DFT results

r2SCAN run on 3C-carborundum (F-43m), substitutional vanadium on the Si site, net charge +1 e finished: on-site force constant of V (in any direction) = 28.0 eV/Å²
HSE06 run on cubic carbon (Fd-3m), vanadium on a lattice site, q = -1, spin state 2S = 2 (remark: from a small supercell, whose images affect the defect strongly) finished: on-site force constant of V (in any direction) = 38.7 eV/Å²
r2SCAN run on gallium monoarsenide, substitutional vanadium on the Ga site, neutral charge state, spin magnetic moment 2 μB finished: on-site force constant of V (in any direction) = 11.8 eV/Å²
PBEsol run on monoclinic hafnium dioxide, substitutional vanadium on the Hf site, net charge +1 e finished: on-site force constant of V (softest direction) = 18.2 eV/Å², on-site force constant of V (intermediate direction) = 23.7 eV/Å², on-site force constant of V (stiffest direction) = 27.4 eV/Å²
r2SCAN run on indium monophosphide, substitutional vanadium on the In site, neutral charge state, spin magnetic moment 2 μB finished: on-site force constant of V (in any direction) = 11.3 eV/Å²
PBEsol run on rhombohedral IGZO (R3m), substitutional vanadium on the Ga site, ordered host, defect in charge state +2 (remark: its small supercell probably lowers the symmetry) finished: on-site force constant of V (softest direction) = 20.5 eV/Å², on-site force constant of V (intermediate direction) = 39.6 eV/Å², on-site force constant of V (stiffest direction) = 39.6 eV/Å²
r2SCAN run on rutile SnO2 (P42/mnm), V on Sn's site, charge +1 finished: on-site force constant of V (softest direction) = 16.0 eV/Å², on-site force constant of V (intermediate direction) = 16.3 eV/Å², on-site force constant of V (stiffest direction) = 26.1 eV/Å²
r2SCAN run on cubic indium sesquioxide, substitutional vanadium on the In site, In site with C2 symmetry, charge state +2 finished: on-site force constant of V (softest direction) = 25.2 eV/Å², on-site force constant of V (intermediate direction) = 28.8 eV/Å², on-site force constant of V (stiffest direction) = 32.5 eV/Å²
HSE06 run on germanium, vanadium on a lattice site, q = -1, spin state 2S = 2 (remark: from a small supercell, whose images affect the defect strongly; one k-point may split these falsely by several percent) finished: on-site force constant of V (softest direction) = 11.6 eV/Å², on-site force constant of V (intermediate direction) = 11.6 eV/Å², on-site force constant of V (stiffest direction) = 12.4 eV/Å²